First-principles data

| crystal | space group | case | functional | remark | result | expt. |
|---|---|---|---|---|---|---|
| Ba4Pt8As3P | C222 | - | DFT (PBEsol) | - | ΔEf -0.7 eV atom⁻¹ | - |
| orthorhombic Mg8Pd2Sn3 | Cmmm | (100) slab, 4.3 Å film | hybrid DFT (HSE06) | - | calculated energy band gap 0.0 eV | - |
| orthorhombic Y2FeIrGa4 | Amm2 | (010) slab, 8.4 Å film | DFT (r2SCAN) | not the ground state | work function φ 4.1 eV | - |
| hcp Ti | - | (10-11) slab, 11.0 Å film | MEAM (force field) | - | surface energy σ 2.4 J/m^2 | Ti (P63/mmc): mean surface energy = 1.7 J/m² |
| PuB12 | Fm-3m | - | DFT (LDA) | - | electronic DOS in a window of about ±0.4 eV centered on the Fermi energy 0.290 states/eV per atom; spin polarisation near the Fermi level 31.21 %; largest atomic spin magnetic moment 4.177 Bohr magnetons | - |
| orthorhombic LaTaO4 | - | In_Ta defect, 1 in 4 | SevenNet-l3i5 (machine-learned potential) | - | substitution energy 7.8 eV | - |
| rhombohedral AcTlSe2 | R-3m | - | DFT (PBEsol) | doubtful | electron band mass 0.21 m0 | - |
| tetragonal MnFe5Co2Ni2 | P4mm | Ir_Co defect (next to 4 Co and 8 Fe), 10% Ir | DFT (PBEsol) | doubtful | electronic DOS in a window of about ±0.4 eV centered on the Fermi energy 1.260 states/eV per atom; spin polarisation near the Fermi level 8.11 %; net spin magnetisation per cell 54.86 Bohr magnetons; largest atomic spin magnetic moment 2.322 Bohr magnetons | - |
| MoCoNi | P3m1 | (11-20) surface, 3.9 Å film | DFT (PBEsol) | - | surface energy σ 2.5 J/m^2 | - |
| hexagonal Sc6Sb2P | P-62m | - | DFT (PBEsol) | - | electronic DOS in a window of about ±0.4 eV centered on the Fermi energy 1.208 states/eV per atom | - |
| triclinic NaMg7C12 | P-1 | far pair | DFT (LDA) | doubtful: it includes the strain energy of another functional's geometry | defect pairing energy (negative when pairing is favourable) -0.228 eV | - |
| NiFe | - | (110) thin film, about 9 Å thick ({100} on the underlying cubic axes), with Cu for the outermost Fe | vdW-DF-cx | - | work function φ 4.7 eV | - |